Calculated properties

We ran PBEsol on an isolated sheet of Sb$_2$AsS$_2$ and found that its ionization energy is 4.27 eV. We ran EAM (force field) on Pt$_3$Au$_2$Cu$_2$ (P-1) and found that its volume is 14.3 Å³/atom. When HfScNi$_2$Al$_{10}$ (I4/mmm) is calculated with r2SCAN (remark: doubtful), the energy of mixing from HfNiAl5 and ScNiAl5 in the P4/mmm structure is -0.660 meV/atom. We ran SCAN on Rb$_2$NaMgF$_6$ (Fm-3m) and found that its density of states within about 0.4 eV of the Fermi level is 1.425 states/eV per atom. When a neutral carbon interstitial in Ba$_8$Bi$_5$Te (I-4) (28-atom cell) is calculated with PBEsol (remark: doubtful: the average over energy may be far from the value at the Fermi level itself, and can even change the other way), the density of states within about 0.4 eV of the Fermi level is 0.429 states/eV per atom. When BaSr$_3$Ta$_4$Ir$_4$ (I4mm) is calculated with PET-MAD-S 1.6 (machine-learned potential), the bulk modulus is 55 GPa. We ran r2SCAN on an iron dopant on a cobalt site (site 1 of 3) in Co$_3$Pt$_3$Cu (R3m) (8.33% Fe) and found that its density of states within about 0.4 eV of the Fermi level is 0.804 states/eV per atom, its spin polarisation near the Fermi level is -57.72 %, its net spin moment of the cell is 27.46 μB and its largest spin moment on one atom is 3.285 μB. We ran PBEsol on Pb$_5$SSe$_2$Te$_2$ (Immm) and found that its energy of formation is -0.45 eV/atom. When a neutral Sr vacancy (next to 6 Au and 6 Ga) in Sr3Mg2Au4Ga2 (P-3m1) (44-atom cell, from the pure elements) is calculated with PBEsol, the defect formation energy is 3.15 eV. When the (311) surface of Ag (Fm-3m) (9.8 Å film) is calculated with mBEEF, the density of states within about 0.2 eV of the Fermi level is 0.272 states/eV per atom. When NaAgGa2Se4 (I-4) is calculated with MACE-MPA-0 (machine-learned potential), the energy of formation is -0.66 eV/atom. We ran r2SCAN on the (110) Ta$_2$Pt surface (I4/mmm) (9.9 Å film) and found that its mean distance to the nearest neighbour is 2.783 Å, its distance between the film's outermost nuclei is 7.992 Å and its shortest distance between two atoms is 2.764 Å. When Au substituting for Sn in LiNbO3-type ZnSnO3 (R3c) (1 in 8) is calculated with DD-r2SCANH (remark: doubtful: the run may have ended in a false, metastable or unconverged electronic or spin state), the theoretical widest gap near the Fermi level is 1.964 eV and the theoretical gap between filled and empty levels is 0.000 eV. When undoped ZnSnO3 (R3c) is measured, the band gap is 3.4 eV. When the (100) HgZn$_2$SSe$_2$ surface (I-4m2) (4.0 Å film) is calculated with SevenNet-l3i5 (machine-learned potential), the surface energy is 0.18 J/m2. When the (11-20) MnFe surface (P-6m2) (6.1 Å film) is calculated with MEAM (force field), the surface energy is 1.94 J/m2. When a neutral Cu interstitial in half-Heusler MgCuSb (F-43m) (24-atom cell) is calculated with PBEsol, the density of states within about 0.4 eV of the Fermi level is 0.185 states/eV per atom.